[rev-vdW-DF2] the transition state for diffusion of F into the Si/Ti-terminated Ti5Si3(0001) surface, the most weakly bound atom of an adsorbed layer of 4.2 F atoms/nm² (2 per cell), with the others left on the surface, between its most stable site up to 2.15 Å deep and that 2.15 to 4.3 Å deep: vibrational frequency of F in the fixed host (lower of two modes across the path) = 384 cm⁻¹, vibrational frequency of F in the fixed host (higher of two modes across the path) = 388 cm⁻¹
[PBEsol ΔSCF on r²SCAN+rVV10 geometries] (0001) face of wurtzite-structure ZnO after hydroxylation, carrying 5.6 OH bridges per nm², C atom (bonded to O and 2 C, and to O of the surface) of intact adsorbed acetylacetone (enol), surface coverage 0.92 nm⁻² (remark: the slab has an unscreened polarization field; the slab's own field lowers the top's lines by roughly 0.2 eV against the substrate's; at best metastable, as a reacted form is lower; a bond of the surface opens): core-level C 1s binding energy (from the vacuum level of the adsorbate-free surface, calibrated to one measured line) = 291.06 eV
[PBEsol on HSE06 geometries] rutile TiO2 (P42/mnm), Cr on Ti's site, charge +1, spin 1/2, about C1 symmetry, nucleus: Ti with 6 O at 1.90 to 2.01 Å, 2.94 Å from the atom with the most spin (remark: hardly checked against measurements for such a metal): isotropic ⁴⁷Ti hyperfine coupling a = -9.74 MHz, axial ⁴⁷Ti hyperfine coupling b (A∥ = a + 2b) = -0.64 MHz
[HSE06 on r²SCAN geometries] amorphous indium-zinc oxide (1:5 In:Zn), Zn atom (bonded to 4 O; 3.50 Å from the defect) at an O vacancy holding two H (charge +2; as one H on metal and a hydroxyl; the missing O was bonded to 2 In and 2 Zn; nearest metals Zn at 1.8 Å, In at 2.4 Å, In at 2.4 Å, Zn at 2.8 Å and Zn at 3.6 Å) (remark: such values missed their lab check; a learned potential made the glass): quadrupole coupling C_Q of ⁶⁷Zn = 14.3 MHz
[harmonic transition-state theory on r²SCAN+rVV10//rev-vdW-DF2] the reaction HF* → F* + H* on Si-terminated TaSi2(10-12) precovered with 19.6 F per nm², 1.53 nm² cell (remark: the same calculation in rev-vdW-DF2 missed its lab check on clean surfaces' barriers; the surface itself rearranges; the layer rearranges into a lower form than its reference; the layer has a lower arrangement that the search missed; counts from the reactant's rearranged layer; the top may be too high, as its layer is in a higher form than the reactant's; may include a further rebuilding of the surface; a lower path, on which other bonds change too, may exist): log10 of the forward rate constant in s⁻¹ (200 °C) = -12.4, log10 of the forward rate constant in s⁻¹ (300 °C) = -8.0, log10 of the forward rate constant in s⁻¹ (400 °C) = -4.9
[rev-vdW-DF2] TiBr4 adsorbed on Al-terminated γ-TiAl(110) precovered with 6.6 C2H5 per nm², periodic surface cell of 1.37 square nanometres (remark: the surface itself rearranges; the program warned about an electronic state; may include a further rebuilding of the surface): net Bader charge on the adsorbate = -0.17 e, work function change on adsorption = 0.59 eV, highest harmonic wavenumber of the adsorbate = 378 cm-1
[DD-RSH-CAM] HZO (P21), substitutional K on the Hf site (K_Hf), atomically ordered alloy: distance from the K atom to its nearest neighbour, O (charge +2) = 2.43 Å, displacement of the K atom from the lattice site (charge +2) = 0.38 Å, distance from the K atom to its nearest neighbour, O (charge +1) = 2.40 Å, displacement of the K atom from the lattice site (charge +1) = 0.40 Å, distance from the K atom to its nearest neighbour, O (charge -1) = 2.40 Å, displacement of the K atom from the lattice site (charge -1) = 0.38 Å
[ωB97M-V//r²SCAN+rVV10] β-Ga2O3(010) slab with a fluorinated surface holding 11.6 F per nm², ligand transfer F* + Zn(CH3)2 → CH3* + ZnF(CH3), which hands CH3 to a top Ga atom (originally bonded to 3 F and 2 O), in-plane supercell area: 1.37 nm2 (remark: r2SCAN+rVV10 missed its lab check on barriers; no saddle was found; the product has a lower form; the surface is metastable, as it has a lower form): overall barrier (largest rise from any state to a later one, desorption included) = 2.31 eV
[r²SCAN-D4//ωB97X-D3(BJ)] gas-phase reaction Mo(MeCp)(CO)(NO) + Si(OH)(OSiH3)3 → MoH(OSi(OSiH3)3)(MeCp)(CO)(NO), second reactant: a molecular model of a lone silanol; surface modeled: silica (remark: not checked against measurements): activation enthalpy at 298 K (from separated reactants, singlet path) = -56.0 kJ/mol
[PBEsol on HSE06 geometries] wurtzite aluminum nitride, complex of substitutional B on the Al site and a N vacancy (B_Al–V_N), charge 0, spin 1/2, about Cs symmetry, nucleus: N with 1 B at 1.62 Å and 3 Al at 1.91 to 1.94 Å, 1.62 Å from the atom with the most spin, mean of 2 alike: isotropic ¹⁴N hyperfine coupling a = 7.40 MHz, axial ¹⁴N hyperfine coupling b (A∥ = a + 2b) = 1.57 MHz, quadrupole coupling eQVzz/h of ¹⁴N = 1.35 MHz, net spin on the atom (in its Voronoi cell) = 0.034 electrons
[r²SCAN ΔSCF] TiN(111)/orthorhombic Hf0.5Zr0.5O2/TiN(111) stack with 5.6 additional O atoms per nm², N atom (bonded to 6 Ti at 2.05 to 2.11 Å; 3.0 Å from the defect's centre; 1.1 Å into the electrode from the electrode's outer plane that the polarization points towards) at F on N's site (1.0 Å into the electrode from the electrode's outer plane that the polarization points towards) in a stack (remark: atoms' shifts narrowly missed their lab check; one small model of the interface; the oxide has a head-to-head domain wall): core-level N 1s binding energy (from the Fermi level, calibrated to one measured line) = 397.85 eV, core-level N 1s binding-energy shift (relative to the mean line inside the electrode without the defect) = 0.87 eV
[optB88-vdW//rev-vdW-DF2] atomic nitrogen adsorbed on the Ir(111) surface with 3.1 preadsorbed acetylacetonate ligands per nm², 1.61 nm² cell, acac: acetylacetonate (remark: the same calculation in rev-vdW-DF2 missed its lab check on clean surfaces; the layer rearranges into a lower form than its reference; the search may have missed a lower arrangement of the layer): formation energy (against NH3(g) and H2(g)) = 0.75 eV